Calculations on Pd5GeBi (P4/mmm) with r2SCAN meta-GGA yield a mean atomic volume of 16.8 Å3/atom.